(CH₃)₂NNH₂(a) → CH₃N(CH₂)NH₂(a) + H(a) on the Rh(111) surface with a preadsorbed fluorine density of 9.9 atoms/nm² (supercell area of 1.01 nm²) was studied in rev-vdW-DF2, where its r(C···H) of the scissile bond in the transition structure equals 1.87 Å, its abs(ν_imag) at the TS, rigid slab equals 380 cm^-1, its net Bader charge on the adsorbate in the activated complex equals 0.99 e and its ZPVE correction to the forward barrier height equals -0.12 eV. A Ga atom (neighbours O at 1.86, 1.87 and 1.90 Å; H at 1.55 Å; nearest metal Zn at 2.96 Å; 1.55 Å from the defect) at an O vacancy holding one H (charge +1; as H on metal; the missing O was bonded to 1 In and 3 Ga; nearest metals Ga at 1.9 Å, Ga at 2.1 Å, Ga at 2.5 Å, In at 2.5 Å and Ga at 3.2 Å) in amorphous indium gallium zinc oxide with an atomic ratio of In:Ga:Zn = 1:4:1 was studied in LAK on r2SCAN geometries (remark: such values missed their lab check; a learned potential made the glass; the sign means little, as η is near 1), where its C_Q(⁷¹Ga) equals 26.2 MHz and its quadrupole asymmetry parameter η equals 0.91. The O-Ti pair (Oᵢ–Ti_In) in cubic In₂O₃ (charge +2, spin 1/2, on the In site with 6 O at a mean 2.19 Å, about C1 symmetry, nucleus: In with 6 O at 2.10 to 2.31 Å, 4.52 Å from the atom with the most spin) was studied in r2SCAN on HSE06 geometries, where its NQCC of ¹¹⁵In equals 193 MHz and its spin density integrated over the atom's Voronoi cell equals -0.001 electrons. Within r2SCAN + T-matrix and Boltzmann transport, C on In's site in wurtzite InN (space group P63mc) (charge +1, C relaxed off the site, no free-carrier scattering, 1e20 defects/cm³, averaged over directions) (remark: this method missed its lab check on dopants that give free carriers; the defect's scattering is probably a little low) is found to have a thermal conductivity (lattice part, 200 K) of 32.2 W/mK, a thermal conductivity (lattice part, 400 K) of 21.7 W/mK and a thermal conductivity (lattice part, 600 K) of 17.1 W/mK. An O atom (bonded to 3 In and 1 Ga; 2.84 Å from the defect) at an O vacancy holding two H (charge 0; as two H on metals; the missing O was bonded to 1 In and 2 Ga; nearest metals Ga at 2.0 Å, Ga at 2.1 Å, In at 2.4 Å, In at 2.9 Å and Ga at 3.6 Å) in amorphous indium gallium oxide with an atomic In:Ga ratio of 2:1 was studied in r2SCAN meta-GGA (remark: such values missed their lab check; a learned potential made the glass), where its ¹⁷O quadrupole coupling C_Q (eQV_zz/h) equals 1.49 MHz and its quadrupole asymmetry parameter η equals 0.43. Within CCSD(T)//ωB97X-D3(BJ), the gas-phase dissociative electron attachment e⁻ + Sn(allyl)Cl3 → Sn(allyl)Cl2 + Cl⁻ (remark: not checked against measurements) is found to have a thermochemical threshold Eth(0 K) of 0.17 eV. Within RPBE, Zr diffusion along the Σ3(111)[11̄0] symmetric tilt GB in fcc Cu (remark: the same calculation in r2SCAN missed its lab check) is found to have a substitutional Zr energy relative to the most stable Zr site there of 0.00 eV and a relative stability of the Zr_Cu–V_Cu pair (energy above the most stable Zr state there) of 0.77 eV. the reaction cyclo[CCHCHCHCH]* → cyclo[CCCHCHCH]* + H* on Si/Ti-terminated C54-TiSi2(131) (axes a < b < c) was studied in harmonic transition-state theory on r2SCAN+rVV10//rev-vdW-DF2 (remark: the same calculation in rev-vdW-DF2 missed its lab check on barriers), where its log10(k1/s⁻¹), forward step, T = 200 °C equals 4.9, its log10(k1/s⁻¹), forward step, T = 300 °C equals 6.4, its log10(k1/s⁻¹), forward step, T = 400 °C equals 7.4 and its log₁₀(k_−1/s⁻¹), reverse step, per site with θ = 1 for each reacting adsorbate, T = 300 °C equals 5.4. Within HSE06 hybrid DFT, the N-B pair (N_O–B_Mg) in Mg1 O1 (charge +1, spin 1/2, about Cs symmetry, nucleus: O with 6 Mg at 2.00 to 2.14 Å, 3.18 Å from the atom with the most spin, mean of 2 alike) (remark: this charge is never the stable one) is found to have an a_iso(¹⁷O) of 0.20 MHz, a ¹⁷O anisotropic HFCC A_aniso (A∥ = A_iso + 2A_aniso) of -0.84 MHz, an eQV_zz/h at the ¹⁷O nucleus of -0.35 MHz, a η of 0.49, a spin density integrated over the atom's Voronoi cell of 0.003 electrons and a p-orbital spin population in the atom's PAW sphere of 0.003 electrons. An ordered monolayer of the phosphonic acid C12H27O3P (R-PO(OH)2 → RPO3H* + ½ H2, R = dodecyl) on clean rhenium (0001) surface (Γ = 5.08 molecules nm⁻², 1/cell) was studied in optB88-vdW on rev-vdW-DF2 geometries (remark: not checked against measurements), where its ΔE_rxn per molecule (vs uncoated surface + gas, negative if favourable) equals -3.68 eV. The Sr-Nb pair (Sr_Zr–Nb_Zr) in monoclinic ZrO₂ (space group P2₁/c, #14) (charge -2, spin 1/2, about C1 symmetry, nucleus: O with 1 Nb at 2.04 Å and 2 Zr at 2.08 to 2.14 Å, 2.04 Å from the atom with the most spin) was studied in HSE06 hybrid DFT, where its a_iso(¹⁷O) equals 3.30 MHz, its ¹⁷O anisotropic HFCC A_aniso (A∥ = A_iso + 2A_aniso) equals -3.62 MHz, its eQV_zz/h at the ¹⁷O nucleus equals -1.69 MHz, its η equals 0.88, its spin density integrated over the atom's Voronoi cell equals 0.033 electrons and its p-orbital spin population in the atom's PAW sphere equals 0.005 electrons. Within r2SCAN+rVV10, the reaction Cu* + 2 Cl* + 2 H(Me2amd)(g) → Cu vacancy + Cu(Me2amd)2(g) + 2 HCl(g) (Me2amd = N,N'-dimethylacetamidinate) at a top Cu atom (originally bonded to 4 Cl) on CuCl₂(001) (1.67 nm² supercell) (remark: this method missed its lab check on which materials etch; a lower magnetic state may exist) is found to have an energy of the overall reaction per atom removed of 4.16 eV. Within r2SCAN on r2SCAN+rVV10 geometries, a surface O atom (bonded to 3 Hf, and to S of the adsorbate; 2.5 Å below the adsorbate-free surface's top heavy atom) beside intact adsorbed SO2 on amorphous HfO₂ with 6.7 OH groups/nm² (surface concentration Γ = 0.84 nm⁻²) (remark: one small patch, and a learned potential made the glass) is found to have a Q_Bader of O (ground state) of -1.30 e and a final-state Bader charge of O, including the core-hole charge of -0.79 e. The vacancy-Ca pair (V_Ga–Ca_Ga) in monoclinic Ga₂O₃ (charge -1, spin 1/2, on the Ga site with 4 O at a mean 1.84 Å and the Ga site with 6 O at a mean 2.00 Å, about C1 symmetry, nucleus: O with 3 Ga at 1.83 to 1.95 Å, 2.56 Å from the atom with the most spin) was studied in HSE06 hybrid DFT, where its a_iso(¹⁷O) equals -4.33 MHz, its ¹⁷O anisotropic HFCC A_aniso (A∥ = A_iso + 2A_aniso) equals -2.31 MHz, its eQV_zz/h at the ¹⁷O nucleus equals 6.99 MHz, its η equals 0.16, its spin density integrated over the atom's Voronoi cell equals 0.011 electrons and its s contribution to the site's PAW-sphere spin magnetisation equals 0.001 electrons. gaseous TeF4 (name: tellurium tetrafluoride) was studied in binary-encounter-Bethe (BEB) theory on G0W0 levels//ωB97X-D3(BJ) (remark: not checked against measurements), where its total EI cross section (15 eV) equals 0.105 Å², its total EI cross section (20 eV) equals 1.29 Å², its total EI cross section (30 eV) equals 3.89 Å², its total EI cross section (50 eV) equals 6.68 Å², its total EI cross section (70 eV) equals 7.84 Å² and its total EI cross section (100 eV) equals 8.34 Å². Within ωB97M-V/SMD//B3LYP-D4, the first TS of the aqueous MoO₂(OH)-OMoO₂OH + H₃PO₄ reaction (Mo-O bond breaking, cluster model of MoO₃) (4 further explicit waters, etchant at 1 mol/L, a path on which the metal first binds the new group; at this point: Mo-O forms) is found to have a Wiberg index of the scissile Mo–O bond to the leaving group of 0.85, an IAO charge on the central Mo atom of 1.95 e, a partial charge on the leaving oxygen from intrinsic atomic orbital analysis of -0.81 e and a Wiberg index of the developing Mo···O bond of 0.04. Within ωB97M-V/C-PCM//B3LYP-D4, wet-etch cleavage of the Si-C bond of SiF₃-C₆H₅ by HF in water (cluster stand-in for an as-deposited or plasma-exposed low-k film) (3 additional explicit water molecules, 1 M etchant, associative mechanism) (remark: this method missed its lab check) is found to have a G(reactant complex) − G(separated reactants) at 25 °C of 31.1 kJ/mol, a ΔG_TS1 referenced to the separate reactants (Si–F bond making and H transfer, T = 25 °C) of 41.0 kJ/mol, a ΔG of the adduct intermediate with respect to the separate reactants at 25 °C of 24.6 kJ/mol, a G(TS2) − ΣG(isolated reactants) for Si–C breaking with 2 H transfers at 25 °C of 119.6 kJ/mol and a Gibbs free energy of the product complex relative to the separated reactants at 25 °C of -78.5 kJ/mol. Zr(NMe2)4 adsorbed on Si(111), with one Cl on each top Si atom (molecularly adsorbed at 0.87 per nm²) was studied in r2SCAN+rVV10 (remark: not checked against measurements; the gap nearly closes, so it's sensitive to the cell and method), where its Ead (negative values indicate attraction to the surface) equals -0.63 eV. C on S's site in 2H-MoS2 (space group P63/mmc) (net spin 0 μB at charge 0 and 1 μB at charge -1) was studied in HISS + one-dimensional multiphonon theory with HSE06 coupling (remark: from an extrapolated curve; other routes probably dominate; such values missed their lab check badly, and real capture can be far faster), where its direct non-radiative multiphonon capture cross-section for electrons at 300 K, defect initially in charge state 0 equals 6.1e-17 cm². Sn on La's site in hexagonal La2O3 (space group P-3m1) (net spin 1 μB at charge 0 and 0 μB at charge -1) was studied in HISS (remark: one charge is never the lowest (negative U); this method missed its lab check), where its (-/0) thermodynamic transition level above the valence band edge equals 3.30 eV and its (-/0) thermodynamic transition level below the conduction band edge equals 2.59 eV. Within harmonic transition-state theory on rev-vdW-DF2, CH₃Cl(ads) → CH₃(ads) + Cl(ads) on Al-terminated Ni₂Al₃(101̄1) (remark: this method missed its lab check on barriers) is found to have a log10(k1/s⁻¹), forward step, T = 200 °C of 11.0, a log10(k1/s⁻¹), forward step, T = 300 °C of 11.4, a log10(k1/s⁻¹), forward step, T = 400 °C of 11.6, a log₁₀(k_−1/s⁻¹), reverse step, per site with θ = 1 for each reacting adsorbate, T = 300 °C of -11.7 and a log10 γ at 300 °C, γ = reaction probability per gas-surface collision of -0.2. Within RPBE//r2SCAN+rVV10, the reaction O-H* + WF6 → O-WF5* + HF (first ligand exchange) on α-quartz SiO₂(101̄0) carrying 7.6 vicinal silanols per nm² of surface (1.31 nm² supercell) (remark: not checked against measurements) is found to have an adsorption energy prior to reaction, negative for binding of 0.25 eV, an energy of reaction between isolated reactants and isolated products of 0.69 eV, a reaction energy excluding product desorption (separated reactants to adsorbed products) of 1.34 eV and a desorption energy E_des (gaseous product) of -0.65 eV. Within DD-PBE0 on HSE06 geometries, the complex formed by H in an interstitial position and a vanadium-on-Si substitution in 4H-SiC (4H polytype, charge +1, spin 1/2, on the quasi-cubic site of Si, about C1 symmetry, nucleus: Si with 4 C at 1.85 to 1.95 Å and 1 V at 2.62 Å, 2.62 Å from the atom with the most spin) (remark: the isotropic part lacks core polarization) is found to have an isotropic ²⁹Si hyperfine parameter A_iso of -35.1 MHz and an anisotropic HF interaction constant b for ²⁹Si (defined by A∥ = a + 2b) of -1.15 MHz. a single Zn adatom on Fe(100) was studied in transition-state theory on r2SCAN+rVV10 with RPBE's prefactor (remark: this method missed its lab check on barriers; the prefactor is assumed, and may be tenfold off), where its surface exchange rate per path for the adatom at 25 °C equals 0.010 s⁻¹, its surface exchange rate per path for the adatom at 100 °C equals 9.9 s⁻¹, its surface exchange rate per path for the adatom at 250 °C equals 26000 s⁻¹ and its surface exchange rate per path for the adatom at 400 °C equals 2e+06 s⁻¹.